Compound & Symmetry & Theory & Remark & Energy of the lowest plasmon for the best-conducting or the mean polarisation [eV] \\
\hline
cubic RhTe2 & Pa-3 & r2SCAN, for the best-conducting or the mean polarisation & above a zero of ε1 at 1.16 eV that is too damped to count & 5.97 \\
Ca5Zn4Ga & P4/mmm & r2SCAN, for the best-conducting or the mean polarisation & - & 11.45 \\